* tetragonal Ag₂CuTaTe₄ in P4̄2m: r²SCAN+rVV10 and r²SCAN largest thickness-shear coupling k² 1.2 %, thin-film piezo coefficient e31f (max.) 0.13 C/m2, maximum piezoelectric energy-harvesting figure of merit (FOM) 0.24 GPa
* triclinic Ca₂AlTiSi₂O₉F in P1: r²SCAN largest thickness-shear coupling k² 0.3 %, thin-film piezo coefficient e31f (max.) 0.23 C/m2, maximum piezoelectric energy-harvesting figure of merit (FOM) 0.4 GPa
* triclinic ZnGa₂TeSe₃ in P1: r²SCAN+rVV10 and r²SCAN largest thickness-shear coupling k² 0.3 %, thin-film piezo coefficient e31f (max.) 0.10 C/m2, maximum piezoelectric energy-harvesting figure of merit (FOM) 0.1 GPa
* tetragonal Mg₃MnTe₄ in P4̄m2: r²SCAN+rVV10 and PBEsol+U largest thickness-shear coupling k² 1.3 %, thin-film piezo coefficient e31f (max.) 0.14 C/m2, maximum piezoelectric energy-harvesting figure of merit (FOM) 0.27 GPa
* ZnInAlSe4 in I-4: r²SCAN+rVV10 and r²SCAN largest thickness-shear coupling k² 1.7 %, thin-film piezo coefficient e31f (max.) 0.23 C/m2, maximum piezoelectric energy-harvesting figure of merit (FOM) 0.66 GPa
* Cu2MnGeS4 in Pmn21: r²SCAN and PBEsol+U largest thickness-shear coupling k² 0.6 %, thin-film piezo coefficient e31f (max.) 0.22 C/m2, maximum piezoelectric energy-harvesting figure of merit (FOM) 0.5 GPa
* Zn3BeSe4 in P-43m: r²SCAN largest thickness-shear coupling k² 0.0 %, thin-film piezo coefficient e31f (max.) 0.04 C/m2, maximum piezoelectric energy-harvesting figure of merit (FOM) 0.02 GPa
* monoclinic Na₂ZnSi₃O₈ in P2₁: r²SCAN largest thickness-shear coupling k² 0.5 %, thin-film piezo coefficient e31f (max.) 0.14 C/m2, maximum piezoelectric energy-harvesting figure of merit (FOM) 0.31 GPa
* monoclinic InSbS in Cm: r²SCAN+rVV10 and r²SCAN largest thickness-shear coupling k² 7.3 %, thin-film piezo coefficient e31f (max.) 0.35 C/m2, maximum piezoelectric energy-harvesting figure of merit (FOM) 1.0 GPa
* Ga4B6O15 in R3: r²SCAN largest thickness-shear coupling k² 1.2 %, thin-film piezo coefficient e31f (max.) 0.24 C/m2, maximum piezoelectric energy-harvesting figure of merit (FOM) 1.1 GPa
* trigonal SrSbAsO₆ in P312: r²SCAN largest thickness-shear coupling k² 0.9 %, thin-film piezo coefficient e31f (max.) 0.34 C/m2, maximum piezoelectric energy-harvesting figure of merit (FOM) 1.3 GPa
* NiGa2O4 in P4122: r²SCAN+U and PBEsol+U largest thickness-shear coupling k² 0.0 %, thin-film piezo coefficient e31f (max.) 0.00 C/m2, maximum piezoelectric energy-harvesting figure of merit (FOM) 0 GPa